Calculated properties

| Compound | Case | Functional | Result |
|---|---|---|---|
| atomic Cl adsorbed on Ir(111), with a quarter layer of O in fcc hollows (2×2) | coverage 0.98 per nm² | r2SCAN+rVV10 | deformation energy of the surface 0.06 eV; interaction energy of the deformed adsorbate and surface -3.13 eV; nonlocal dispersion term of the adsorption energy -0.20 eV; zero-point energy change on adsorption 0.03 eV; highest harmonic wavenumber of the adsorbate 335 cm-1 |
| benzene adsorbed on W(110), with half a layer of O in threefold hollows (2×1) | coverage 0.88 per nm², intact | r2SCAN+rVV10 | deformation energy of the surface 0.01 eV; deformation energy of the adsorbate 0.01 eV; interaction energy of the deformed adsorbate and surface -0.73 eV; nonlocal dispersion term of the adsorption energy -0.46 eV |